Calculated properties

Task: estimate the PBEsol result for Te on C's site in C [Fd-3m] (charge -1, 1 unpaired electron, Te relaxed off the site) (remark: from a small supercell, whose images affect the defect strongly).
Answer: minimum tellurium–carbon separation within the combined coordination environment of Te and its starting site 1.98 angstrom, longitudinal spring constant between tellurium and its nearest carbon atom among the neighbors of its relaxed and initial positions 20.3 eV/Å², interatomic distance from Te to its 2nd nearest C among the neighbours of Te and of its original site 2.01 angstrom, k_stretch(Te–C) for the 2nd nearest C neighbouring Te or its starting site 15.8 eV/Å², distance r(Te–C) to the 3rd–4th nearest C (counting atoms neighbouring Te or its initial position) 2.01 angstrom and radial force constant for the 3rd to 4th shortest Te–C contacts (counting C atoms neighbouring Te or its unrelaxed site) 17.4 eV/Å²